Calculated properties

Within r²SCAN with spin–orbit coupling, holes in monoclinic AgInTeSe (Cc) (remark: The undoped crystal's own electrons and holes change the coefficient by 10 μV/K or more up to 10¹⁸ per cm³ at 600 K and up to 10¹⁹ at 900 K, and the second set's often at heavier doping and lower temperature too. Those values, of which some even have their sign reversed, hang on the gap, and on giving electrons and holes the same relaxation time. r2SCAN usually makes a gap too narrow. HSE06 gives these bands a gap of 0.81 eV) is found to have a highest power factor over relaxation time (300 K) of 5.9 ×10¹⁰ W/(m K² s), a highest power factor over relaxation time (600 K) of 19 ×10¹⁰ W/(m K² s) and a highest power factor over relaxation time (900 K) of 34 ×10¹⁰ W/(m K² s). Within r2SCAN, monoclinic HgMoO4 (mercury(II) molybdate) (C2/c) (remark: without LO-TO splitting) is found to have a top optical phonon of 932 cm⁻¹. monoclinic Sr3Sn2As4 (P21/c) was studied in r²SCAN and r²SCAN+rVV10, where its highest polar longitudinal frequency equals 246 cm-1. CuPt-ordered InGaAs2 (R3m) was studied in HSE06 with spin–orbit coupling, where its undoped carriers of each sign (300 K) equals 5.8e+14 per cm³, its undoped carriers of each sign (600 K) equals 9.5e+16 per cm³ and its undoped carriers of each sign (900 K) equals 7.4e+17 per cm³. Within r2SCAN, Ba5(BO3)3Br (C2221) is found to have an electronic permittivity of 3.16, an ionic permittivity of 8.88, a refractive index of 1.78, a birefringence of 0.018, a reflectance below the gap of 0.078 and an electronic polarisability of 31.5 Å³ per formula unit. tetragonal AgAlSiSe4 (I-4) was studied in r²SCAN+rVV10, where its highest phonon frequency equals 436 cm-1, its highest longitudinal phonon frequency at gamma equals 436 cm-1, its mean phonon frequency equals 193 cm-1, its Debye temperature of the mean phonon frequency equals 370 K, its widest phonon gap equals 71 cm-1 and its zero point energy equals 35.9 meV/atom. CB electrons in cubic Sr4Al6WO16 (I-43m) was studied in HSE06 with spin–orbit coupling, where its Seebeck coefficient at 600 K (doping 1e+18 per cm³) equals -508 μV/K, its Seebeck coefficient at 600 K (doping 1e+19 per cm³) equals -312 μV/K and its Seebeck coefficient at 600 K (doping 1e+20 per cm³) equals -136 μV/K. Within r2SCAN, half-Heusler ScPdBi (F-43m) (remark: without LO-TO splitting) is found to have a top optical phonon of 192 cm⁻¹.